First-principles data

compound; space group; functional; remark; result
TbBO3; R-3c; HSE06 hybrid DFT; 4f levels left out; theoretical smallest valence-to-conduction band separation at the same k-point 6.97 eV
Ta9Fe21Al10; P4/mmm; r2SCAN meta-GGA; -; volume 12.6 Å^3/atom